Calculated properties

r2SCAN meta-GGA predicts that Pt6GeSi (space group P4/mmm) (at 1.5 GPa) has a N(E) within ~0.2 eV of EF of 0.341 states/eV per atom.